Calculated properties

Task: estimate the DFT-PBEsol result for InGaTa2O8 in Cm.
Answer: hole conductivity effective mass (directional harmonic mean) 2.905 mₑ

Task: estimate the r2SCAN+D4 result for GaAl4As2Sb3 in I-4m2 (-0.5% biaxial strain in the (001) plane).
Answer: hole conductivity effective mass (directional harmonic mean) 0.204 mₑ, energy relative to the unstrained structure 0.412 meV per atom and average in-plane stress (σ_xx + σ_yy)/2 (tensile > 0) -0.500 GPa

Q: What does DFT-PBEsol give for LiLa2FeO6 in R-3, #148 (-0.75% uniaxial strain along [0001]) (remark: not the ground state)?
A: The hole conductivity effective mass (directional harmonic mean) is 1.136 mₑ, the largest local spin magnetic moment μ_spin is 2.277 μ_B, the energy relative to the unstrained structure is 0.444 meV per atom and the uniaxial stress σ (positive in tension) is -1.554 GPa.

Q: What does DFT (LDA) give for C8H18N2Se4 in C2/m (on the lattice of C8H18N2S4)?
A: The hole conductivity effective mass (directional harmonic mean) is 2.947 mₑ.